Q: What does PBEsol give for BaZrF6 (space group Fm-3m) (-0.75% biaxial strain in the (110) plane)?
A: The median optical excitation energy is 11.59 eV, the energy relative to the unstrained structure is 0.848 meV/atom and the mean in-plane stress (negative in compression) is -0.518 GPa.

Q: What does PBEsol give for TeO3 (space group P6322, hexagonal) (remark: doubtful: two programs disagree under PBEsol)?
A: The median optical excitation energy is 5.277 eV.

Q: What does r2SCAN give for CaPbP2O8 (space group C2/c, monoclinic) (lattice parameters set to CaGeP2O8 values)?
A: The median optical excitation energy is 10.93 eV.

Q: What does rev-vdW-DF2 give for 4H-SnS2 (pressurized to 6 GPa)?
A: The median optical excitation energy is 4.567 eV.